Calculated properties

According to r2SCAN meta-GGA, the (201) surface of YNiSn3 (Pbcm) (no spin) has a surface energy of 0.89 J/m2. At the r2SCAN+rVV10 level, ordered PbSe0.5S0.5 (10-17) (R-3m) shows a surface energy of 0.46 J/m2. According to r2SCAN meta-GGA, Ag2CdSiO4 (101) (I-4) (remark: may be polar) has a surface energy of 0.71 J/m2. At the r2SCAN meta-GGA level, AlPSe2S2 (201) (C2) shows a surface energy of 0.04 J/m2. At the r2SCAN meta-GGA level, AgAlGeSe4 (001) (I-4) shows a surface energy of 0.55 J/m2. At the r2SCAN+rVV10 level, the (110) surface of AgCdAlTe3 (C2221) shows a surface energy of 0.35 J/m2. At the r2SCAN+rVV10 level, C13H7NF4 (013) (P-1) shows a surface energy of 0.12 J/m2. According to r2SCAN+rVV10, diphosphoryl tetrafluoride (001) (Cmcm) has a surface energy of 0.07 J/m2. At the r2SCAN+rVV10 level, RbCu2I3 (221) (Cmcm) shows a surface energy of 0.19 J/m2. At the r2SCAN meta-GGA level, the (001) facet of omeiite (OsAs2) shows a surface energy of 1.74 J/m2. According to r2SCAN meta-GGA, Ni5Al3 (001) (Cmmm) (non-spin-polarized) has a surface energy of 2.31 J/m2. At the r2SCAN+rVV10 level, Au2GeSeS2 (100) (Cmc21) shows a surface energy of 0.19 J/m2. According to r2SCAN+rVV10, the (10-1) surface of KBiP2S6 (P21) has a surface energy of 0.27 J/m2. According to r2SCAN meta-GGA, TlSc4S3 (10-11) (P63/mmc) has a surface energy of 0.97 J/m2. At the r2SCAN meta-GGA level, Li3MoO4 (01-1) (P-1) shows a surface energy of 0.79 J/m2. According to r2SCAN meta-GGA, the (001) surface of Pr4CuS3 (I4/mmm) has a surface energy of 0.71 J/m2. At the r2SCAN meta-GGA level, orthorhombic magnesium silicon nitride (110) (Pna21) shows a surface energy of 2.15 J/m2. At the r2SCAN meta-GGA level, magnesium chromate (010) (Cmcm) (non-spin-polarized) shows a surface energy of 0.70 J/m2. According to r2SCAN meta-GGA, kagome iron monostannide (30-31) (P6/mmm) has a surface energy of 1.11 J/m2. At the r2SCAN meta-GGA level, the (102) surface of Sc3Au4Zn2 (Amm2) shows a surface energy of 1.24 J/m2. At the r2SCAN meta-GGA level, the (100) surface of Mn5Co3 (Cmmm) shows a surface energy of 2.31 J/m2. At the r2SCAN meta-GGA level, Mn2RuAl3 (010) (Pmma) shows a surface energy of 1.71 J/m2. According to r2SCAN+D4, Sb8Se3 (0001) (R-3m) has a surface energy of 0.18 J/m2. According to DFT (PBEsol), Th3B2C3 (001) (P2/m) has a surface energy of 1.23 J/m2. At the r2SCAN meta-GGA level, the (103) surface of Nb6Sn5 (Immm) shows a surface energy of 1.54 J/m2. At the r2SCAN meta-GGA level, NiAu7 (111) (Fm-3m) (non-spin-polarized) shows a surface energy of 0.96 J/m2. According to r2SCAN meta-GGA, half-Heusler TiPdSn (100) (F-43m) has a surface energy of 1.69 J/m2. At the r2SCAN meta-GGA level, the (001) surface of SrY2F8 (C2/m) shows a surface energy of 0.59 J/m2. According to r2SCAN meta-GGA, the (103) surface of chalcopyrite CdSnAs2 (I-42d) has a surface energy of 0.60 J/m2. At the r2SCAN meta-GGA level, Mg6Ni16As7 (110) (Fm-3m) (non-spin-polarized) shows a surface energy of 1.29 J/m2. At the r2SCAN meta-GGA level, wolframite indium niobate (010) shows a surface energy of 0.90 J/m2. According to r2SCAN meta-GGA, the (11-20) surface of BaSrNBr (R3m) has a surface energy of 0.56 J/m2.